Crystal, Space group, Theory, Result
ZnInSbSe, R3m, QSGW, lowest direct quasiparticle bandgap at the QSGW level 0.43 eV
NaFe3O5, Pnnm, r2SCAN+U, theoretical band gap 1.32 eV
HgSbP, "C2, No. 5", r2SCAN+rVV10, formation energy per atom 0.08 eV per atom
ordered Sr0.25Ca0.75O, "Pm-3m, No. 221", r²SCAN, V/N 14.7 Å^3/atom
LiLa12Co6, "Im-3, No. 204", "r2SCAN+DMFT at 600 K with a fixed double counting, paramagnetic", "Eg (DMFT, paramagnetic) 0.0 eV; m*/m_DFT from DMFT 1.11; γ per formula unit (DMFT) 58.8 mJ/(mol K²); max. local √⟨m_z²⟩ (DMFT) 1.40 μB; largest long-lived local moment along one axis in paramagnetic DMFT 0.13 μB"
Ni2PdP, "Cmcm, No. 63", r²SCAN, mean linear thermal expansion coefficient at 300 K within the full quasi-harmonic approximation (r2SCAN) 13.5 ×10⁻⁶ K⁻¹; degree of cancellation of the positive thermal expansivity contribution by negative-γ phonon modes at T = 300 K (r2SCAN meta-GGA) 0.00 %
MnFeB, "C2/m, No. 12", r²SCAN, formation energy per atom -0.23 eV per atom
LuSnSbO6, P312, r²SCAN, formation energy per atom -2.33 eV per atom